Calculated properties

OFR2 run on ZnTiO3 (zinc metatitanate) (Cmc21, #36), (0 1 0) surface plane, slab thickness = 13.7 Å finished: electron affinity = 3.5 eV
DFT (r2SCAN) run on Ta3Ru4Al (P4/mmm, #123), (1 1 0) surface plane, slab thickness = 4.3 Å finished: density of states within about 0.2 eV of the Fermi level = 0.670 states/eV per atom
DFT (r2SCAN) run on HfPd5Al (P4/mmm, #123), neutral Hf-on-Al antisite, periodic cell with 56 atoms finished: mean outward shift of the defect site's first shell of neighbours = 0.073 Å, largest shift of a host atom = 0.077 Å
DFT (r2SCAN) run on BaSrTe2 (P4/mmm), (110) surface, 6.8 Å film finished: ionization energy = 4.6 eV
HISS run on Ni5Ge (Cmmm, #65), (0 1 0) surface plane, slab thickness = 10.4 Å finished: magnetic moment = 0.6 μB per atom
PBEsol+U run on ErAgTe2 (P-421m), (001) surface, 9.4 Å film finished: ionization energy = 5.1 eV
DFT (r2SCAN) run on Co3NiCu2 (Pm, #6) finished: magnetic moment = 1.0 μB per atom
DFT (r2SCAN) run on NaAcPb2S4 (I-4m2) finished: electron effective mass = 0.28 electron masses